Computed values

glassy InGaZnO4, O atom (bonded to 3 In and 1 Zn; 3.77 Å from the defect) at an O vacancy holding one H (charge -1; as H on metal; the missing O was bonded to 2 In and 2 Zn; nearest metals In at 2.0 Å, Zn at 2.0 Å, In at 2.5 Å, Zn at 2.8 Å and Ga at 3.6 Å)
functional: r2SCAN meta-GGA
remark: not checked against measurements; a learned potential made the glass; it may ionize in a larger cell; metals trap two of the electrons, and in HSE06 such forms are almost never as stable as charge +1; without the cell's charged background, about 0.2 eV higher per unit of positive charge; with the core hole its sign may differ
O 1s binding energy shift in the initial-state approximation, relative to the O mean in the pristine film: 0.13 eV
change in the atom's initial-state O 1s binding energy on introducing the defect: 0.02 eV

amorphous In-Zn mixed oxide with a molar In-to-Zn ratio of 1:3, O atom (bonded to 1 In and 3 Zn; 3.83 Å from the defect) at interstitial H (charge +1; as a hydroxyl; nearest metals Zn at 2.2 Å, Zn at 2.3 Å, In at 2.7 Å, In at 2.8 Å and Zn at 2.9 Å)
functional: r2SCAN meta-GGA
remark: not checked against measurements; a learned potential made the glass; without the cell's charged background, about 0.2 eV higher per unit of positive charge; with the core hole its sign may differ
O 1s binding energy shift in the initial-state approximation, relative to the O mean in the pristine film: 0.16 eV
change in the atom's initial-state O 1s binding energy on introducing the defect: 0.05 eV